| crystal | symmetry | system | functional | remark | equilibrium activation energy of diffusion by P vacancies, from its most stable site (Mo-rich) [eV] | equilibrium activation energy of diffusion by P vacancies, from its most stable site (P-rich) [eV] |
|---|---|---|---|---|---|---|
| molybdenum monophosphide | P-6m2 | Fe impurity, chemical potentials bounded by the elemental phases or spontaneous vacancy formation, competing compounds not considered | optB86b-vdW on r²SCAN geometries | the same calculation in r2SCAN missed its lab check; this route is in doubt | 4.21 | 8.32 |